Compound	System	Method	Remark	Result
amorphous HfO2 with 6.7 OH per nm²	reaction C2H5O* + H* → EtOH at a full inhibitor layer of ethanol (bound by EtOH + OH* → C2H5O* + H2O; 5.9 per nm²), 1.19 nm² cell	transition-state theory on rev-vdW-DF2//r²SCAN+rVV10	r2SCAN+rVV10 missed its lab check on layers' densities and losses; one patch of a glass that a learned potential made	activation energy of the forward reaction from the local Arrhenius slope at 250 °C 0.41 eV; log10 of the forward reaction rate constant in s⁻¹, T = 250 °C 9.8; log10 of the reverse rate constant in s⁻¹ at 250 °C 10.7; kB T² d ln k_des/dT for the gaseous product at 250 °C 0.61 eV; lg(k_des/s⁻¹) for gaseous product desorption, T = 250 °C 11.4
clean TiN(100) surface	reaction CH3S* → CH3* + S* at a full inhibitor layer of methanethiol (bound by MeSH → CH3S* + ½ H2; 6.2 per nm²), A = 1.78 nm² per cell	transition-state theory on r²SCAN+rVV10	this method missed its lab check on layers' densities and losses	activation energy of the forward reaction from the local Arrhenius slope at 250 °C 1.76 eV; log₁₀(Af/s⁻¹) at 250 °C 12.5; log10 of the forward reaction rate constant in s⁻¹, T = 250 °C -4.5; log10(r_fwd / s⁻¹) per site at 250 °C, reverse reaction neglected -4.5
a-Al₂O₃ with an OH site density of 7.2 sites/nm²	reaction C3H9OSi* + H* → C3H10OSi at a full inhibitor layer of hexamethyldisilazane (bound by SiMe3(NHSiMe3) + H* → SiC3H9* + SiC3H11N; 2.7 per nm²), A = 1.11 nm² per cell	transition-state theory on optB88-vdW//r²SCAN+rVV10	r2SCAN+rVV10 missed its lab check on layers' densities and losses; one patch of a glass that a learned potential made; the slab has a lower form	activation energy of the forward reaction from the local Arrhenius slope at 250 °C 0.30 eV; log10 of the forward reaction rate constant in s⁻¹, T = 250 °C 10.2; log10 of the reverse rate constant in s⁻¹ at 250 °C 12.2; kB T² d ln k_des/dT for the gaseous product at 250 °C 1.07 eV; lg(k_des/s⁻¹) for gaseous product desorption, T = 250 °C 8.4
a-SiO₂ with an OH site density of 4.1 sites/nm²	reaction C5H13O2Si* + H* → C3H8 + C2H6O2Si* at a full inhibitor layer of trimethoxy(propyl)silane (bound by Si(nPr)(OMe)3 + H* → SiC5H13O2* + CH4O; 2.8 per nm²), A = 1.45 nm² per cell	transition-state theory on optB88-vdW//r²SCAN+rVV10	r2SCAN+rVV10 missed its lab check on layers' densities and losses; a higher saddle may lie on the way; one patch of a glass that a learned potential made; the slab has a lower form	activation energy of the forward reaction from the local Arrhenius slope at 250 °C 2.54 eV; log10 of the forward reaction rate constant in s⁻¹, T = 250 °C -11.9; log10 of the reverse rate constant in s⁻¹ at 250 °C -20.4
bare (110) face of tungsten	reaction C2H5S* → C2H5* + S* at a full inhibitor layer of ethanethiol (bound by EtSH → C2H5S* + ½ H2; 6.1 per nm²), A = 1.48 nm² per cell	transition-state theory on optB88-vdW//r²SCAN+rVV10	r2SCAN+rVV10 missed its lab check on layers' densities and losses; other bonds change too	activation energy of the forward reaction from the local Arrhenius slope at 250 °C 0.62 eV; log10 of the forward reaction rate constant in s⁻¹, T = 250 °C 7.1; log10(r_fwd / s⁻¹) per site at 250 °C, reverse reaction neglected 7.1
bare (111) face of copper	reaction 2 CH3S* → (CH3S)2 at a full inhibitor layer of methanethiol (bound by MeSH → CH3S* + ½ H2; 6.1 per nm²), A = 1.48 nm² per cell	transition-state theory on optB88-vdW//r²SCAN+rVV10	r2SCAN+rVV10 missed its lab check on layers' densities and losses; with estimated vibrations	activation energy of the forward reaction from the local Arrhenius slope at 250 °C 1.45 eV; log10 of the forward reaction rate constant in s⁻¹, T = 250 °C -1.2; log10 of the reverse rate constant in s⁻¹ at 250 °C 12.7; kB T² d ln k_des/dT for the gaseous product at 250 °C 0.79 eV; lg(k_des/s⁻¹) for gaseous product desorption, T = 250 °C 10.2